Simulation summary

1. KPb2NpCl8 in P2/m: r²SCAN+rVV10 total magnetic moment per atom 0.33 Bohr magnetons per atom
2. Y5Mg4Al in P4/mmm, no. 123: DFT (r2SCAN) total magnetic moment per atom 0.09 Bohr magnetons per atom
3. Ag2NiTi2S6 in P-31m: DFT (r2SCAN) total magnetic moment per atom 0.00 Bohr magnetons per atom
4. Mg2Co3MnS8 in R-3m, no. 166: DFT (r2SCAN) total magnetic moment per atom 0.28 Bohr magnetons per atom
5. Yb3ScO6 in R-3, no. 148: DFT (r2SCAN) total magnetic moment per atom 0.30 Bohr magnetons per atom
6. TiMn2B4 in Immm, no. 71: DFT (r2SCAN) total magnetic moment per atom 0.66 Bohr magnetons per atom
7. U2OsC2 in I4/mmm, no. 139: DFT (r2SCAN) total magnetic moment per atom 0.00 Bohr magnetons per atom
8. Ba3In2Ga4 in P3m1: DFT (r2SCAN) total magnetic moment per atom 0.01 Bohr magnetons per atom
9. Ni5RhPt4 in P4/mmm, no. 123: DFT (r2SCAN) total magnetic moment per atom 0.70 Bohr magnetons per atom
10. In2UBr4F2 in C2/m, no. 12: r²SCAN+rVV10 total magnetic moment per atom 0.22 Bohr magnetons per atom
11. K2RuW3O12 in R-3m: DFT (r2SCAN) total magnetic moment per atom 0.00 Bohr magnetons per atom
12. TcPoF6 in C2/m, no. 12: r²SCAN+rVV10 total magnetic moment per atom 0.00 Bohr magnetons per atom
13. FeRu4Ir4 in I4/mmm, no. 139: DFT (r2SCAN) total magnetic moment per atom 0.22 Bohr magnetons per atom
14. SrFe2AsN in Cmcm, no. 63: DFT (r2SCAN) total magnetic moment per atom 0.00 Bohr magnetons per atom
15. CrPd2Pt9 in P4/mmm, no. 123: DFT (r2SCAN) total magnetic moment per atom 0.00 Bohr magnetons per atom
16. CaMnF4 in C2/c, no. 15: r²SCAN+U total magnetic moment per atom 0.83 Bohr magnetons per atom